Calculations on MnGa2Al6 (space group P-62m) with WC (remark: doubtful) yield a density of states within about 0.2 eV of the Fermi energy of 0.320 states/eV per atom.

Calculations on SrMoPO2 (space group P4/mmm) with SOGGA yield a density of states within about 0.2 eV of the Fermi energy of 0.314 states/eV per atom.